Simulation summary

DFT (r2SCAN) run on Ni3P (trinickel phosphide), slab cut parallel to the (001) plane, thickness of about 10 Å, with substitution of the outermost Ni by Cu finished: DOS near EF (about ±0.2 eV) = 0.434 states/eV per atom
SOGGA run on hexagonal Al2Pt3 (space group P63/mmc), (0001) facet, 6.5 Å thick (remark: doubtful) finished: vacuum work function = 4.9 eV
LDA+U run on β-divanadium pentoxide, vanadium-site Ni (Ni_{V}) (4-fold site), substituted fraction x = 1/8 finished: net spin magnetisation per cell = 1.001 Bohr magnetons, highest spin moment of any atom = 0.580 Bohr magnetons
DFT (r2SCAN) run on orthorhombic IrWHf2O8 (space group Cmmm), neutral W-on-Hf antisite (WHf), vs. pure elements, 24 atoms/cell finished: E_f = 5.6 eV
DFT-LDA run on Cr2Ti, slab cut parallel to the (10-10) plane, thickness of about 8 Å, with substitution of the outermost Cr by Mo finished: DOS near EF (about ±0.2 eV) = 1.036 states/eV per atom
PET-MAD-S 1.6 (machine-learned potential) run on orthorhombic ordered Cd0.6Zn0.4S (space group Imm2), neutral Cd monovacancy (VCd) (site 1 of 2), vs. pure elements, 30 atoms/cell finished: E_f = 4.3 eV
hybrid DFT (HSE06) run on orthorhombic MgBa2AsSb (space group Cmc21), (100) facet, 7.1 Å thick finished: surface energy γ = 0.8 J/m^2
DFT (PBEsol) run on orthorhombic Pt6MnMg5 (space group Immm), (001) facet, 18.7 Å thick finished: surface energy γ = 1.6 J/m^2
r2SCAN+D3(BJ)-ATM run on tetragonal SnPd5Ge (space group P4/mmm), neutral Pd monovacancy (VPd) (12-fold site), 28 atoms/cell finished: DOS near EF (about ±0.4 eV) = 0.243 states/eV per atom
DFT (PBEsol) run on rhombohedral Ga4CdSb4S (space group R3m), (11-20) facet, 8.6 Å thick finished: surface energy γ = 0.5 J/m^2
HSEsol run on tetragonal Al2ZnW (space group I-4m2), (100) facet, 9.2 Å thick (remark: doubtful: it includes the strain energy of another functional's geometry) finished: surface energy γ = 2.6 J/m^2
hybrid DFT (HSE06) run on tetragonal In3TiZr4 (space group I4/mmm) finished: DOS near EF (about ±0.2 eV) = 0.740 states/eV per atom
DFT (r2SCAN) run on monoclinic Ba4GeTeBr2 (space group P2/m) finished: Hill shear modulus = 12.91 GPa, isotropic Young's modulus in the Voigt–Reuss–Hill (VRH) scheme = 32.41 GPa, isotropic Poisson ratio (VRH) = 0.255, longitudinal sound velocity vl (polycrystalline) = 2.932 km s⁻¹, transverse sound velocity vt of the polycrystalline aggregate = 1.681 km s⁻¹, Debye temperature from elastic wave velocities = 160.8 K
DFT-LDA run on Si2N2O (space group Cmc21), Nb substituting for Si, 1 in 16 finished: net spin magnetisation per cell = 1 Bohr magnetons
DFT (PBEsol) run on triclinic Zn10Cu2Zr (space group P-1), Zn-site Au (AuZn) (10-fold site), substituted fraction x = 1/20 finished: DOS near EF (about ±0.4 eV) = 0.314 states/eV per atom
hybrid DFT (HSE06) run on monoclinic Al4In3As5Sb2 (space group Cm), neutral Sb-on-As antisite (SbAs) (site 4 of 5), 42 atoms/cell finished: calculated largest spacing between adjacent energy levels near the Fermi level = 0.946 eV, calculated energy of the lowest unoccupied state relative to the highest occupied state = 0.946 eV
HISS run on orthorhombic Rh4Ir5 (space group Immm), (001) facet, 5.7 Å thick finished: calculated band gap = 0.0 eV
DFT (PBEsol) run on tetragonal NiRuSc2 (space group P4/mmm), Ni-site Au (AuNi), substituted fraction x = 1/8 finished: DOS near EF (about ±0.4 eV) = 0.452 states/eV per atom
DFT (PBEsol) run on trigonal Ga2Cu3NiHf2 (space group P3m1), (11-20) facet, 4.1 Å thick finished: vacuum work function = 4.4 eV
HISS run on tetragonal InAu5Ca4 (space group P4/mmm) finished: calculated band gap = 0.0 eV
mBJ run on triclinic PbSn2Ge2STe4 (space group P1) (remark: doubtful) finished: reciprocal of the direction-averaged inverse hole effective mass = 0.192 m_0
BEEF-vdW run on rhombohedral MoBaF6 (space group R-3m), (11-20) facet, 3.7 Å thick finished: highest spin moment of any atom = 1.702 Bohr magnetons
optB86b-vdW run on cubic ZnNi3C (space group Pm-3m), Zn-site Li (LiZn), substituted fraction x = 1/8 (remark: doubtful: it includes the strain energy of another functional's geometry) finished: substitutional energy = -0.3 eV
DFT (r2SCAN) run on orthorhombic AlSc2YN4 (space group Cmmm), neutral N monovacancy (VN) (next to 1 Al, 4 Sc and 1 Y), 32 atoms/cell finished: average nearest-neighbor outward relaxation at the defect site = 0.076 Å, maximum host-atom displacement = 0.154 Å